DFT-PBEsol predicts that Ca_{Y} in Ga3Y (Pm-3m) (1 in 8) has a ΔE_sub of 1.08 eV.

BLYP predicts that Se substituting for S in Y4SnN2S (P-6m2) (1 in 4) (remark: doubtful: it includes the strain energy of another functional's geometry) has a ΔE_sub of 0.66 eV.

DFT-HSE06 gives La_{Ba} (12-fold site) in IrSr6Ba8 (R-3) (1 in 16) a ΔE_sub of 0.84 eV.

DFT-HSE06 gives As_{Te} in ZnAg2GeTe4 (I-4) (1 in 16) (remark: doubtful: it includes the strain energy of another functional's geometry) a ΔE_sub of 1.34 eV.

DFT (LDA) predicts that Pd_{Nb} in cubic double perovskite NbAlSr2O6 (1 in 4) (remark: doubtful: it includes the strain energy of another functional's geometry) has a ΔE_sub of 10.30 eV.

DFT-PBEsol gives Br_{S} (site 1 of 2) in Sn4AsSeS2 (P2/m) (1 in 8) a ΔE_sub of -0.02 eV.

DFT-r2SCAN gives Cd_{In} (site 5 of 6) in Al2In6P5Sb3 (Pm) (1 in 12) a ΔE_sub of 0.35 eV.

r2SCAN+D3(BJ) predicts that In_{Ti} in SnTi2S6 (P-31m) (1 in 6) has a ΔE_sub of 3.52 eV.

PET-OMat-S (machine-learned potential) gives Si_{S} in PtS (P42/mmc) (1 in 16) a ΔE_sub of 1.06 eV.

PET-OMat-S (machine-learned potential) gives Nb_{In} in rock-salt InSe (Fm-3m) (1 in 16) a ΔE_sub of -0.03 eV.

vdW-DF3-opt1 gives Ag substituting for Au (next to 6 Au and 4 Pt) in CaPt4Au8 (C2/m) (1 in 16) (remark: doubtful: it includes the strain energy of another functional's geometry) a ΔE_sub of 0.04 eV.

PET-OMAD-S (machine-learned potential) gives Al substituting for Ga (12-fold site) in CaPtGa5 (P4/mmm) (1 in 20) a ΔE_sub of 0.16 eV.

SOGGA11 predicts that W substituting for Ta in Ti3Ta2NbRu6 (P-3m1) (1 in 8) (remark: doubtful: it includes the strain energy of another functional's geometry) has a ΔE_sub of 1.47 eV.

DFT-r2SCAN gives Ag_{Ca} in Ca2Cs2PAs (P4mm) (1 in 8) a ΔE_sub of 2.96 eV.

r2SCAN+SOC gives B_{Ge} (site 1 of 7) in Sn5Ge7 (P3m1) (1 in 21) (remark: doubtful: it includes the strain energy of another functional's geometry) a ΔE_sub of 1.71 eV.

MACE-MPA-0+D3(BJ) (machine-learned potential) gives Ga_{Ge} in chalcopyrite CdGeAs2 (1 in 8) a ΔE_sub of -0.42 eV.

SCAN predicts that Ga_{Ta} in TaSi4C5 (P3m1) (1 in 4) (remark: doubtful: it includes the strain energy of another functional's geometry) has a ΔE_sub of -0.32 eV.

DFT-PBEsol gives P_{Te} (site 2 of 2) in Ga2Ag2SeTe3 (C2) (1 in 12) a ΔE_sub of 0.74 eV.

DFT (LDA) predicts that Rh_{Ni} in 2H-NiBaO3 (P63/mmc) (1 in 6) (remark: doubtful: it includes the strain energy of another functional's geometry) has a ΔE_sub of 0.55 eV.

DFT-r2SCAN predicts that Cr_{Ti} in C15 Co2Ti (1 in 8) has a ΔE_sub of -1.65 eV.

PET-OMAD-S (machine-learned potential) gives Sb_{Te} (next to 3 Cd and 1 Zn) in ZnCd5Te6 (I222) (1 in 12) a ΔE_sub of 1.05 eV.

r2SCAN+rVV10 gives Te_{S} (site 1 of 6) in BiAs3S6 (P21/m) (1 in 24) (remark: doubtful: it includes the strain energy of another functional's geometry) a ΔE_sub of 0.22 eV.

SevenNet-0 (machine-learned potential) gives Cd_{In} (site 6 of 6) in In3P2Sb (Cm) (1 in 18) a ΔE_sub of 0.04 eV.

DFT-HSE06 gives As_{Sb} (next to 3 Al and 1 Ga) in Al3Ga5Sb8 (Cmm2) (1 in 16) (remark: doubtful: it includes the strain energy of another functional's geometry) a ΔE_sub of -0.45 eV.

DFT-HSE06 predicts that As_{S} in InKS (Cmcm) (1 in 12) (remark: doubtful: it includes the strain energy of another functional's geometry) has a ΔE_sub of 1.89 eV.

SevenNet-l3i5 (machine-learned potential) gives Zn_{Hg} (site 3 of 3) in Hg3Cd4MgS8 (P3m1) (1 in 9) a ΔE_sub of -1.29 eV.

DFT (LDA) predicts that As substituting for Te (site 2 of 3) in Mg3Cd2ZnTe6 (P-4m2) (1 in 24) (remark: doubtful: it includes the strain energy of another functional's geometry) has a ΔE_sub of 1.65 eV.

DFT (LDA) gives Pb substituting for In (site 4 of 4) in In2SiO5 (P-1) (1 in 8) (remark: doubtful: it includes the strain energy of another functional's geometry) a ΔE_sub of 2.62 eV.

OFR2 gives Pb_{Ag} in InAgBa4 (P4/mmm) (1 in 4) (remark: doubtful: it includes the strain energy of another functional's geometry) a ΔE_sub of -1.39 eV.

MACE-MPA-0 (machine-learned potential) gives Ga_{Co} in fluorite-type CoSi2 (1 in 8) a ΔE_sub of 3.12 eV.

DFT (LDA) predicts that Ge_{P} (site 1 of 2) in MgSb2P2O10 (P1) (1 in 6) (remark: doubtful: it includes the strain energy of another functional's geometry) has a ΔE_sub of 2.70 eV.

DFT-HSE06 gives Rb_{Ba} in RuScBa2O6 (Fm-3m) (1 in 6) (remark: not the ground state) a ΔE_sub of 5.19 eV.